Relaxed structures from a DFT study of the reaction In(CH3)3(g) + NH2* → NH(In(CH3)2)* + CH4(g) (exchange with a surface group; the two bonds swap partners) at a surface In atom on otherwise clean InN(10-10)

They can include metastable forms and reference structures, such as a clean host or a free molecule. Learned potentials proposed many of the starting structures, and made any amorphous part.

A slab (C3H28In49N49), relaxed in r2SCAN+rVV10 with the first 48 atoms held:
129
Lattice="14.1508 0 0 0 11.4112 0 0 0 27.5" pbc="T T F"
H 0 5.147 6
H 3.538 5.147 6
H 7.075 5.147 6
H 10.613 5.147 6
H 0 10.852 6
H 3.538 10.852 6
H 7.075 10.852 6
H 10.613 10.852 6
H 0 2.487 6.701
H 3.538 2.487 6.701
H 7.075 2.487 6.701
H 10.613 2.487 6.701
H 0 8.193 6.701
H 3.538 8.193 6.701
H 7.075 8.193 6.701
H 10.613 8.193 6.701
In 0 0 7.658
In 3.538 0 7.658
In 7.075 0 7.658
In 10.613 0 7.658
N 0 2.165 7.658
N 3.538 2.165 7.658
N 7.075 2.165 7.658
N 10.613 2.165 7.658
In 0 5.706 7.658
In 3.538 5.706 7.658
In 7.075 5.706 7.658
In 10.613 5.706 7.658
N 0 7.87 7.658
N 3.538 7.87 7.658
N 7.075 7.87 7.658
N 10.613 7.87 7.658
In 1.769 2.853 8.68
In 5.307 2.853 8.68
In 8.844 2.853 8.68
In 12.382 2.853 8.68
N 1.769 5.018 8.68
N 5.307 5.018 8.68
N 8.844 5.018 8.68
N 12.382 5.018 8.68
In 1.769 8.558 8.68
In 5.307 8.558 8.68
In 8.844 8.558 8.68
In 12.382 8.558 8.68
N 1.769 10.723 8.68
N 5.307 10.723 8.68
N 8.844 10.723 8.68
N 12.382 10.723 8.68
N 1.752 2.126 10.677
N 5.328 2.125 10.677
N 8.83 2.147 10.728
N 12.399 2.143 10.724
In 8.85 5.649 10.74
In 1.751 5.668 10.719
In 5.315 5.681 10.715
In 12.392 5.656 10.745
N 1.759 7.833 10.698
N 5.292 7.849 10.717
N 8.836 7.832 10.71
N 12.396 7.836 10.707
In 1.76 11.361 10.725
In 5.311 11.358 10.726
In 8.849 11.371 10.737
In 12.384 11.367 10.738
In 3.539 2.851 11.619
In 7.042 2.829 11.748
In 10.619 2.845 11.709
N 3.54 5.014 11.738
In 3.498 8.532 11.743
In 10.621 8.546 11.694
In 0.02 8.562 11.739
In 7.067 8.56 11.7
N 3.54 10.668 11.697
In 0.034 2.819 11.755
N 0.017 4.979 11.785
N 7.06 4.991 11.77
N 10.617 5.002 11.785
N 7.079 10.715 11.772
N 10.613 10.704 11.767
N 14.148 10.72 11.766
N 3.539 2.104 13.568
N 10.622 2.123 13.804
In 3.515 5.69 13.773
In 7.116 5.661 13.833
N 0.037 7.822 13.777
N 3.492 7.833 13.842
N 7.044 7.818 13.801
N 10.606 7.817 13.785
In 3.493 11.356 13.765
N 0.074 2.133 13.866
N 7.011 2.151 13.866
In 10.627 5.661 13.905
In 14.148 5.673 13.857
In 0.038 11.355 13.893
In 7.078 11.392 13.881
In 10.63 11.367 13.886
In 8.837 8.711 14.535
In 12.409 8.687 14.524
In 5.27 8.761 14.529
In 8.834 2.985 14.564
In 12.418 2.983 14.568
N 5.295 4.912 14.742
In 1.921 2.804 14.752
In 5.153 2.751 14.775
N 1.804 4.959 14.838
N 8.839 5.015 14.843
N 12.405 5.013 14.85
N 1.804 10.73 14.796
N 8.845 10.731 14.818
N 12.396 10.711 14.816
N 5.276 10.786 14.79
In 1.74 8.636 14.938
H 5.28 5.254 15.704
N 3.568 2.442 16.357
H 3.541 1.451 16.603
In 1.905 5.495 16.909
H 4.286 6.852 16.91
C 1.075 8.153 17.011
H 0.273 7.416 17.138
H 3.623 2.94 17.244
H 0.59 9.123 17.174
H 13.473 4.846 17.347
C 3.857 6.139 17.619
H 4.552 5.306 17.746
H 1.81 8.055 17.812
C 0.209 4.676 17.96
H 0.344 3.601 18.1
H 3.75 6.638 18.582
H 0.082 5.138 18.939

A slab (C3H28In49N49), relaxed in r2SCAN+rVV10 with the first 48 atoms held:
129
Lattice="14.1508 0 0 0 11.4112 0 0 0 27.5" pbc="T T F"
H 0 5.147 6
H 3.538 5.147 6
H 7.075 5.147 6
H 10.613 5.147 6
H 0 10.852 6
H 3.538 10.852 6
H 7.075 10.852 6
H 10.613 10.852 6
H 0 2.487 6.701
H 3.538 2.487 6.701
H 7.075 2.487 6.701
H 10.613 2.487 6.701
H 0 8.193 6.701
H 3.538 8.193 6.701
H 7.075 8.193 6.701
H 10.613 8.193 6.701
In 0 0 7.658
In 3.538 0 7.658
In 7.075 0 7.658
In 10.613 0 7.658
N 0 2.165 7.658
N 3.538 2.165 7.658
N 7.075 2.165 7.658
N 10.613 2.165 7.658
In 0 5.706 7.658
In 3.538 5.706 7.658
In 7.075 5.706 7.658
In 10.613 5.706 7.658
N 0 7.87 7.658
N 3.538 7.87 7.658
N 7.075 7.87 7.658
N 10.613 7.87 7.658
In 1.769 2.853 8.68
In 5.307 2.853 8.68
In 8.844 2.853 8.68
In 12.382 2.853 8.68
N 1.769 5.018 8.68
N 5.307 5.018 8.68
N 8.844 5.018 8.68
N 12.382 5.018 8.68
In 1.769 8.558 8.68
In 5.307 8.558 8.68
In 8.844 8.558 8.68
In 12.382 8.558 8.68
N 1.769 10.723 8.68
N 5.307 10.723 8.68
N 8.844 10.723 8.68
N 12.382 10.723 8.68
N 1.752 2.127 10.677
N 5.329 2.125 10.677
N 8.83 2.147 10.728
N 12.398 2.143 10.724
In 8.85 5.649 10.74
In 1.751 5.668 10.719
In 5.315 5.681 10.716
In 12.392 5.656 10.745
N 1.759 7.832 10.698
N 5.291 7.849 10.717
N 8.836 7.832 10.709
N 12.396 7.836 10.707
In 1.76 11.361 10.725
In 5.311 11.358 10.726
In 8.849 11.371 10.737
In 12.384 11.367 10.738
In 3.539 2.852 11.618
In 7.042 2.829 11.748
In 10.619 2.845 11.71
N 3.54 5.015 11.739
In 3.498 8.531 11.743
In 10.621 8.546 11.694
In 0.021 8.562 11.739
In 7.067 8.56 11.7
N 3.54 10.667 11.696
In 0.033 2.819 11.755
N 0.017 4.979 11.785
N 7.06 4.991 11.771
N 10.617 5.002 11.785
N 7.08 10.715 11.771
N 10.613 10.704 11.767
N 14.148 10.72 11.766
N 3.541 2.103 13.566
N 10.622 2.124 13.805
In 3.514 5.69 13.775
In 7.116 5.661 13.834
N 0.038 7.822 13.777
N 3.492 7.833 13.843
N 7.045 7.818 13.8
N 10.607 7.817 13.784
In 3.494 11.356 13.763
N 0.073 2.133 13.865
N 7.011 2.151 13.866
In 10.627 5.661 13.905
In 14.149 5.674 13.858
In 0.038 11.355 13.892
In 7.079 11.392 13.881
In 10.629 11.368 13.886
In 8.838 8.711 14.535
In 12.41 8.688 14.523
In 5.271 8.761 14.527
In 8.834 2.985 14.565
In 12.418 2.983 14.569
In 1.922 2.801 14.748
N 5.294 4.912 14.744
In 5.154 2.751 14.776
N 1.804 4.955 14.84
N 8.839 5.015 14.844
N 12.405 5.014 14.85
N 1.805 10.733 14.796
N 8.845 10.732 14.818
N 12.396 10.712 14.815
N 5.276 10.786 14.789
In 1.74 8.639 14.941
H 5.279 5.255 15.705
N 3.569 2.438 16.356
H 3.542 1.445 16.594
In 1.901 5.479 16.914
H 4.269 6.85 16.908
C 1.071 8.16 17.011
H 0.289 7.401 17.143
H 3.624 2.927 17.247
H 0.556 9.116 17.166
H 13.462 4.865 17.34
C 3.848 6.137 17.621
H 4.549 5.31 17.749
H 1.809 8.087 17.81
C 0.194 4.669 17.952
H 0.307 3.589 18.073
H 3.741 6.64 18.583
H 0.073 5.116 18.939

A slab (C2H24In49N49), relaxed in r2SCAN+rVV10 with the first 48 atoms held:
124
Lattice="14.1508 0 0 0 11.4112 0 0 0 27.5" pbc="T T F"
H 0 5.147 6
H 3.538 5.147 6
H 7.075 5.147 6
H 10.613 5.147 6
H 0 10.852 6
H 3.538 10.852 6
H 7.075 10.852 6
H 10.613 10.852 6
H 0 2.487 6.701
H 3.538 2.487 6.701
H 7.075 2.487 6.701
H 10.613 2.487 6.701
H 0 8.193 6.701
H 3.538 8.193 6.701
H 7.075 8.193 6.701
H 10.613 8.193 6.701
In 0 0 7.658
In 3.538 0 7.658
In 7.075 0 7.658
In 10.613 0 7.658
N 0 2.165 7.658
N 3.538 2.165 7.658
N 7.075 2.165 7.658
N 10.613 2.165 7.658
In 0 5.706 7.658
In 3.538 5.706 7.658
In 7.075 5.706 7.658
In 10.613 5.706 7.658
N 0 7.87 7.658
N 3.538 7.87 7.658
N 7.075 7.87 7.658
N 10.613 7.87 7.658
In 1.769 2.853 8.68
In 5.307 2.853 8.68
In 8.844 2.853 8.68
In 12.382 2.853 8.68
N 1.769 5.018 8.68
N 5.307 5.018 8.68
N 8.844 5.018 8.68
N 12.382 5.018 8.68
In 1.769 8.558 8.68
In 5.307 8.558 8.68
In 8.844 8.558 8.68
In 12.382 8.558 8.68
N 1.769 10.723 8.68
N 5.307 10.723 8.68
N 8.844 10.723 8.68
N 12.382 10.723 8.68
N 1.745 2.126 10.679
N 5.33 2.125 10.674
N 12.394 2.147 10.727
N 8.817 2.152 10.736
In 8.85 5.645 10.739
In 1.748 5.658 10.721
In 5.327 5.668 10.714
N 1.757 7.83 10.699
N 5.325 7.839 10.701
N 8.839 7.832 10.708
N 12.383 7.827 10.706
In 1.76 11.364 10.731
In 5.31 11.366 10.729
In 8.842 11.379 10.739
In 12.381 11.373 10.738
In 12.392 5.642 10.752
In 3.542 2.839 11.628
In 10.609 2.845 11.718
N 3.545 5.002 11.705
In 3.538 8.538 11.67
In 10.613 8.55 11.698
In 14.147 8.548 11.707
In 7.08 8.575 11.704
N 3.537 10.673 11.717
In 0.031 2.834 11.76
In 7.025 2.822 11.784
N 0.016 4.994 11.805
N 7.069 4.983 11.765
N 10.616 5.002 11.784
N 7.075 10.73 11.787
N 10.61 10.707 11.767
N 14.146 10.704 11.772
N 3.561 2.096 13.574
In 3.492 5.656 13.745
N 10.603 2.131 13.814
In 7.129 5.663 13.823
N 0.016 7.798 13.795
N 3.539 7.809 13.755
N 7.068 7.819 13.788
N 10.609 7.816 13.787
In 3.544 11.385 13.798
In 7.056 0.003 13.909
N 0.056 2.135 13.86
N 6.951 2.173 13.921
In 0.034 5.63 13.922
In 10.627 5.656 13.906
In 10.611 11.38 13.885
In 14.146 11.384 13.887
In 1.781 8.727 14.526
In 5.296 8.723 14.538
In 8.841 8.72 14.542
In 12.39 8.695 14.541
In 8.802 2.982 14.584
In 12.402 2.983 14.586
N 5.304 4.976 14.705
In 1.916 2.773 14.76
N 1.825 4.946 14.835
N 8.844 5.015 14.842
N 12.399 5.012 14.85
N 1.788 10.744 14.793
N 5.281 10.737 14.817
N 8.834 10.74 14.82
N 12.38 10.716 14.819
In 5.084 2.821 14.896
H 5.262 5.33 15.661
N 3.446 2.948 16.373
H 3.981 7.132 16.443
In 2.477 4.884 16.979
H 3.438 2.235 17.102
C 3.858 6.546 17.361
H 13.983 4.68 17.611
H 4.84 6.191 17.683
C 0.72 4.293 18.116
H 3.47 7.211 18.134
H 0.655 3.203 18.151
H 0.735 4.668 19.139
